Simulation summary

Compound; System; Theory; Remark; Result
an isolated pair of neutral He and Zr atoms; lowest electronic state found, relative to the separate atoms; scalar-relativistic ωB97M-V; not checked against measurements; "interatomic potential at 2.2 Å 0.341 eV; interatomic potential at 2.4 Å 0.282 eV"
two-atom system of uncharged Tc and Sn in free space; lowest electronic state found, relative to the separate atoms; scalar-relativistic ωB97M-V; not checked against measurements; "interatomic potential at 0.8 Å 599.8 eV; interatomic potential at 0.9 Å 370.9 eV; interatomic potential at 1 Å 239.1 eV; interatomic potential at 1.1 Å 157.3 eV; interatomic potential at 1.2 Å 104.0 eV; interatomic potential at 1.3 Å 68.82 eV"
two-atom system of uncharged Sb and Hf in free space; lowest electronic state found, relative to the separate atoms; scalar-relativistic r2SCAN; "not checked against measurements; lacks spin-orbit coupling, which matters here"; "interatomic potential at 1.8 Å 8.900 eV; interatomic potential at 2 Å 1.767 eV; interatomic potential at 2.2 Å -1.447 eV; interatomic potential at 2.4 Å -2.551 eV"
two-atom system of uncharged In and La in free space; lowest electronic state found, relative to the separate atoms; scalar-relativistic LDA; not checked against measurements; "interatomic potential at 0.35 Å 9879.3 eV; interatomic potential at 0.4 Å 6891.2 eV; interatomic potential at 0.45 Å 4931.3 eV; interatomic potential at 0.5 Å 3619.6 eV; interatomic potential at 0.6 Å 1993.1 eV; interatomic potential at 0.7 Å 1172.6 eV"
two-atom system of uncharged Kr and Zr in free space; lowest electronic state found, relative to the separate atoms; scalar-relativistic CCSD(T); not checked against measurements; "interatomic potential at 2.6 Å 0.617 eV; interatomic potential at 2.8 Å 0.374 eV; interatomic potential at 3 Å 0.260 eV"
two-atom system of uncharged Ne and S in free space; lowest electronic state found, relative to the separate atoms; scalar-relativistic ωB97M-V; not checked against measurements; "interatomic potential at 1.4 Å 6.013 eV; interatomic potential at 1.5 Å 4.267 eV; interatomic potential at 1.6 Å 3.157 eV; interatomic potential at 1.8 Å 2.010 eV; interatomic potential at 2 Å 1.223 eV; interatomic potential at 2.2 Å 0.586 eV"
two-atom system of uncharged Nb and Hg in free space; lowest electronic state found, relative to the separate atoms; scalar-relativistic MP2; not checked against measurements; "interatomic potential at 2.4 Å 0.222 eV; interatomic potential at 2.6 Å -0.253 eV; interatomic potential at 2.8 Å -0.397 eV"
two-atom system of uncharged Ba and Ta in free space; lowest electronic state found, relative to the separate atoms; scalar-relativistic ωB97M-V; not checked against measurements; "interatomic potential at 0.9 Å 492.5 eV; interatomic potential at 1 Å 314.7 eV; interatomic potential at 1.1 Å 204.2 eV"